DFT results

With DFT-LDA, we obtain for the (110) surface of PuRu [Pm-3m] (14.1 Å film) (remark: doubtful: it includes the strain energy of another functional's geometry) a surface energy of 1.47 J m-2. Calculations on a (010) slab of Na4LiI5 [Immm] (12.7 Å film) with PET-MAD-S 1.6 (machine-learned potential) yield a surface energy of 0.12 J m-2. With N12, we obtain for the (11-20) surface of Ti2Ru3Sb2 [R3m] (4.4 Å film) (remark: doubtful: it includes the strain energy of another functional's geometry) a surface energy of 1.76 J m-2. Calculations on a (110) slab of TiMnCoGe [F-43m] (6.1 Å film) with DFT (PBEsol) yield a surface energy of 2.27 J m-2. Calculations on the (001) surface of Fe3Co2 [I4/mmm] (21.1 Å film) with MACE-MPA-0 (machine-learned potential) yield a surface energy of 2.57 J m-2. With MS0, we obtain for a (11-20) slab of In3Ga2As4Sb [R3m] (8.5 Å film) (remark: doubtful: it includes the strain energy of another functional's geometry) a surface energy of 0.46 J m-2. Calculations on the (110) surface of Hf2InB2 [Cmmm] (12.1 Å film) with DFT-LDA (remark: doubtful: it includes the strain energy of another functional's geometry) yield a surface energy of 2.62 J m-2. With PET-MAD-S 1.6 (machine-learned potential), we obtain for a (11-20) slab of Ti4AlC2S [P-6m2] (6.2 Å film) a surface energy of 2.46 J m-2. Calculations on a (010) slab of Ge2Sb2SeTe4 [Cm] (5.9 Å film) with r2SCAN meta-GGA yield a surface energy of 0.09 J m-2. With r2SCAN meta-GGA, we obtain for the (10-10) surface of MgIn6Sn2 [P-3m1] (9.0 Å film) (remark: doubtful: it includes the strain energy of another functional's geometry) a surface energy of 0.25 J m-2. With r2SCAN meta-GGA, we obtain for a (010) slab of Hf5Ga [Cmmm] (6.5 Å film) a surface energy of 2.09 J m-2. Calculations on a (100) slab of CaIrSn [P4/nmm] (4.4 Å film) with WC (remark: doubtful: it includes the strain energy of another functional's geometry) yield a surface energy of 1.00 J m-2. With HISS+SOC, we obtain for a (0001) slab of Au2Ga2Sb [P63/mmc] (19.2 Å film) (remark: doubtful: it includes the strain energy of another functional's geometry) a surface energy of 0.70 J m-2. With HSE06 hybrid DFT, we obtain for the (10-10) surface of NiWP2 [P63/mmc] (14.4 Å film) (remark: doubtful: it includes the strain energy of another functional's geometry) a surface energy of 1.99 J m-2. Calculations on a (11-20) slab of Cd2HgSe2Te [P3m1] (4.4 Å film) with r2SCAN+D3(BJ) yield a surface energy of 0.32 J m-2. Calculations on a (11-20) slab of Nb3V4Sn2 [P-3m1] (4.5 Å film) with DFT (PBEsol) yield a surface energy of 1.98 J m-2.